compound; space group; case; method; remark; calculated band gap Eg [eV]; lab value
Ga7AlS8; P3m1; -; HSE06+D3(BJ); -; 2.00; -
ZnN6; P21/c; -; HSE06+D3(BJ); -; 4.82; -
HgTe; P63/mmc; at 0.5 GPa; WC; -; 0.00; HgTe (phase not stated) at ambient pressure: band gap = 0.0 eV (zero-gap material)
In2SnGeGa2Se6; Amm2; +0.75% biaxial strain in the (001) plane; HSE12s; -; 0.00; -
gadolinium scandium oxide (GdScO3); P63/mmc; -; DFT (PBEsol); -; 2.79; -
Pd4La2P3; I-4m2; -; optB86b-vdW; -; 0.00; -
CaSrO4; C2/m; at 12 GPa; WC; -; 2.61; -
Al5NiRu4; C2/m; +1.5% uniaxial strain along [010]; DFT (PBEsol); -; 0.00; -
MoCdN2; P63mc; -; hybrid DFT (HSE06); -; 0.00; -
TaVS4; Pnc2; -; PBEsol+DMFT; -; 0.00; -
Au2YMg; Amm2; -; hybrid DFT (HSE06); -; 0.00; -
Zn2AgCu3Si2Te8; C2; +1% biaxial strain in the (010) plane, other dimensions held; hybrid DFT (HSE06); -; 0.97; -
CaMn2C2; Fddd; spins alternating (010) planes; optB88-vdW; -; 0.00; -
Ni4Ti3; I4/mmm; -; HSE12s; -; 0.00; -
Ga4Fe5Si; P4/mmm; on the lattice of Fe5Al4Si; hybrid DFT (HSE06); -; 0.00; -
C6H4ClN3; P-1; -; rVV10; -; 2.69; -
LiCa5Zn5Sn; Imm2; -; GAM; -; 0.00; -
Mn2Pd3Fe3; Pmmm; +0.8% biaxial strain in the (001) plane; DFT (r2SCAN); not the ground state; 0.00; -
A15 V3Ge; Pm-3n; +1.5% uniaxial strain along [110], other dimensions held; hybrid DFT (HSE06); -; 0.00; unstrained V3Ge (A15, Pm-3n): band gap = 0 eV (a metal, no gap)
Ti2Si2MoC5; P3m1; P3m1 order with 0% unlike pairs; hybrid DFT (HSE06); -; 0.00; -
W5Se6Te4; P-3m1; -; HISS; -; 0.00; -
Pd2AuTe6; P-31m; -1.2% biaxial strain in the (0001) plane; hybrid DFT (HSE06); -; 0.00; -
HgSn2Cd2Te5; P-1; P-1 order with 56% unlike pairs; hybrid DFT (HSE06); -; 0.00; -
AlCo2Mn; Pm-3m; -; DFT (PBEsol); -; 0.00; -